hydroxylated α-Al₂O₃(0001) surface with 15.3 bridging OH groups per nm², Br atom (bonded to Sn; accepting an H bond from O; one of 4 alike) of intact adsorbed SnBr4, adsorbate coverage of 0.73 per nm² by PBEsol ΔSCF on r²SCAN+rVV10 geometries (remark: its lab check passed, but had no case like this; a bond of the surface opens; less sure, as electrons probably drifted into a level that the hole pulls down) => Br 3d5/2 BE (vs. E_vac of the adsorbate-free surface, one-point calibration to experiment) 73.62 eV